First-principles data

α-cristobalite SiO2(101) with 4.9 single silanols per nm², F atom (bonded to Ga; accepting an H bond from O; one of 2 alike) of intact adsorbed GaF3, coverage 0.61 per nm² by PBEsol ΔSCF on r2SCAN+rVV10 geometries (remark: its lab check passed, but had no case like this) => BE(F 1s) relative to E<sub>vac</sub> of the surface prior to adsorption (single-line experimental calibration) 691.22 eV